crystal  symmetry  functional  volume per atom [A^3/atom]
Ge₂SSeTe₂  P3m1, trigonal  rVV10  25.7